DFT results

[RPBE//rev-vdW-DF2] reaction MoBr4(g) + 2 H2O(g) → Mo(s) + O2(g) + 4 HBr(g) (remark: this method missed its lab check, putting depositions too far uphill): ΔE_rxn (electronic) = 5.76 eV, reaction free energy at 200 °C with each gas at 1 bar = 4.24 eV, reaction free energy at 300 °C with each gas at 1 bar = 4.01 eV, reaction free energy at 400 °C with each gas at 1 bar = 3.78 eV
[RPBE//rev-vdW-DF2] reaction 5/2 Zn(C2H5)2(g) + RuF5(g) → Ru(s) + 5/2 ZnF2(g) + 5/2 C2H4(g) + 5/2 C2H6(g) (remark: this method missed its lab check, putting depositions too far uphill): ΔE_rxn (electronic) = -5.06 eV, reaction free energy at 200 °C with each gas at 1 bar = -7.51 eV, reaction free energy at 300 °C with each gas at 1 bar = -7.99 eV, reaction free energy at 400 °C with each gas at 1 bar = -8.45 eV
[r2SCAN+rVV10//rev-vdW-DF2] the reaction RhF6(g) + 3 chd(g) → Rh(s) + 3 C6H6(g) + 6 HF(g), chd: 1,3-cyclohexadiene (remark: this method missed its lab check, putting depositions too far uphill): ΔE_rxn (electronic) = -7.69 eV, reaction free energy at 200 °C with each gas at 1 bar = -11.10 eV, reaction free energy at 300 °C with each gas at 1 bar = -11.76 eV, reaction free energy at 400 °C with each gas at 1 bar = -12.43 eV
[RPBE//rev-vdW-DF2] reaction Ir(Me-amd)(CO)2(g) → Ir(s) + 1/2 CH3CHNCH3(g) + 1/2 CH3NCCH2(g) + CH2NH(g) + 2 CO(g), Me-amd: N,N'-dimethylacetamidinate (remark: this method missed its lab check, putting depositions too far uphill): ΔE_rxn (electronic) = 2.79 eV, reaction free energy at 200 °C with each gas at 1 bar = 0.42 eV, reaction free energy at 300 °C with each gas at 1 bar = -0.02 eV, reaction free energy at 400 °C with each gas at 1 bar = -0.45 eV